DFT results

hybrid DFT (HSE06) gives KAg<sub>3</sub>ZrSe<sub>4</sub> (P-43m) (+1.6% axial strain along [110] at fixed cross-section) a mean NN distance of 2.671 Å, a shortest Se–neighbor distance in the first coordination shell of 2.530 Å and a longest Se–X distance (X = first-shell neighbor) of 3.155 Å.
DFT (r2SCAN) gives CaRuNiO6 (P312) (on the lattice of BaRuNiO6) a mean NN distance of 1.970 Å and an average Ca-site bond length (6 nearest neighbors) of 2.591 Å.
DFT (r2SCAN) gives W<sub>2</sub>HfSi<sub>2</sub>C<sub>5</sub> (P3m1) (lattice parameters set to W<sub>2</sub>TiSi<sub>2</sub>C<sub>5</sub> values) a mean NN distance of 1.934 Å and an average Hf-site bond length (4 nearest neighbors) of 2.091 Å.
DFT (r2SCAN) predicts that V<sub>3</sub>GaO<sub>6</sub> (R3) (lattice parameters set to ScV<sub>3</sub>O<sub>6</sub> values) has a mean NN distance of 1.976 Å and an average Ga-site bond length (6 nearest neighbors) of 2.042 Å.
hybrid DFT (HSE06) predicts that ST12 germanium (shear strain of +3.38% between the [110] and [001] directions) has a mean NN distance of 2.480 Å, a shortest Ge–neighbor distance in the first coordination shell of 2.473 Å and a longest Ge–X distance (X = first-shell neighbor) of 2.527 Å.
DFT (PBEsol) predicts that CoWF<sub>6</sub> (R-3) (lattice parameters set to MnWF<sub>6</sub> values) has a mean NN distance of 1.955 Å.
DFT (r2SCAN) predicts that CaBeF<sub>4</sub> (calcium fluoroberyllate) (I4<sub>1</sub>/a) (shear strain of +3.6% between the [110] and [001] directions) has a mean NN distance of 1.691 Å, a shortest Ca–neighbor distance in the first coordination shell of 2.324 Å and a longest Ca–X distance (X = first-shell neighbor) of 2.436 Å.
DFT (r2SCAN) gives HgIn<sub>4</sub>Sb<sub>4</sub>Se (R3m) (lattice parameters set to HgIn<sub>4</sub>As<sub>4</sub>Se values) a mean NN distance of 2.627 Å and an average Sb-site bond length (4 nearest neighbors) of 2.666 Å.
DFT (PBEsol) gives L21 MnFe<sub>2</sub>Si ((110) in-plane biaxial strain of +1.6%, no out-of-plane cell relaxation) a mean NN distance of 2.402 Å, a shortest Mn–neighbor distance in the first coordination shell of 2.405 Å and a longest Mn–X distance (X = first-shell neighbor) of 2.426 Å.
DFT (r2SCAN) predicts that Sn<sub>3</sub>Ge<sub>8</sub>Pb (P3m1) ((11-20) in-plane biaxial strain of -2.25%, no out-of-plane cell relaxation) has a mean NN distance of 2.525 Å, a shortest Sn–neighbor distance in the first coordination shell of 2.576 Å and a longest Sn–X distance (X = first-shell neighbor) of 2.623 Å.
DFT (r2SCAN) predicts that Hf<sub>3</sub>Pt<sub>3</sub>Ge<sub>2</sub>C (I-4m2) (lattice parameters set to Ti<sub>3</sub>Pt<sub>3</sub>Ge<sub>2</sub>C values) has a mean NN distance of 2.494 Å and a mean first-shell distance at the Hf site of 2.719 Å.
DFT (r2SCAN) predicts that Ta<sub>6</sub>AgPd<sub>3</sub> (Amm2) (lattice parameters set to Ta<sub>6</sub>AgAu<sub>3</sub> values) has a mean NN distance of 2.791 Å and an average Pd-site bond length (14 nearest neighbors) of 3.010 Å.